At the DFT-r2SCAN level, an O atom (bonded to 2 In, 1 Ga and 1 Zn; 3.10 Å from the defect) at an O vacancy (charge 0; the missing O was bonded to 2 In and 1 Zn; nearest metals Zn at 1.6 Å, In at 1.9 Å, In at 2.5 Å, Ga at 3.0 Å and Ga at 3.5 Å) in amorphous InGaZnO4 of low density (4.75 g/cm³) (remark: such values missed their lab check; a learned potential made the glass) shows a ¹⁷O QCC (C_Q) of -2.32 MHz and an asymmetry parameter η of the electric field gradient tensor of 0.67.